First-principles data

| compound | space group | case | observed | method | remark | result |
|---|---|---|---|---|---|---|
| wurtzite beryllium oxide | - | Li on the Be site (LiBe), biaxial ε_∥ = +2.4% on (0001), 12.5% Li | - | MS2 | - | total spin moment m_s of the cell 1 Bohr magnetons; largest on-site spin moment 0.165 Bohr magnetons |
| In2O3 (indium(III) oxide) | C2/m | (100)-oriented surface, 11.6 Å thick | bulk In2O3 (Ia-3): band gap = 2.89 eV | HSE06@PBE | - | theoretical lowest direct band-gap energy E_dir 2.077 eV |
| B2 RuSc (110) | Pm-3m | 11.3 Å thick | - | PBEsol | doubtful: it includes the strain energy of another functional's geometry | specific surface energy 2.15 J/m² |
| Ti5C2N3 | C2/m | - | - | PET-MAD-S 1.6 (machine-learned potential) | - | bulk modulus B 259 GPa |
| InTe (indium monotelluride) | C2/m | (110)-oriented surface, 8.3 Å thick | - | PBE | - | electron affinity 4.72 eV |
| NiCo3Si8 | Fmmm | Fe on the Co site (FeCo) (site 2 of 2), substituted fraction x = 1/6 | - | PBEsol | - | DOS near E_F (about ±0.4 eV) 0.332 states/eV per atom |
| Al12P9Sb2As | Cm | neutral P vacancy (site 4 of 6), 24-atom cell | - | r2SCAN | doubtful: the moment doesn't fit the electron count, so bands are partly filled on this k-mesh | total spin moment m_s of the cell 0.891 Bohr magnetons; largest on-site spin moment 0.113 Bohr magnetons |
| α-quartz germania (0001) | P3121 | 5.6 Å thick | - | PBE | - | E_vac − E_VBM 7.98 eV |
| Nb2ZrHf2S10 | Cm | atomically thin sheet, 1 monolayer | - | LDA | - | WF 6.00 eV |
| ordered Si0.5Ge0.25Sn0.25 | P3m1 | Mg on the Sn site (MgSn), with 25% magnesium | - | PBEsol | - | DOS near E_F (about ±0.4 eV) 0.192 states/eV per atom |
| SrEuAsI (11-20) | R3m | 4.5 Å thick | - | PBEsol | - | net spin moment 1.75 μ_B/atom |
| Ru | Fm-3m | Ir substituting for Ru, 1 in 27 | - | PBEsol | - | DOS near E_F (about ±0.4 eV) 0.994 states/eV per atom |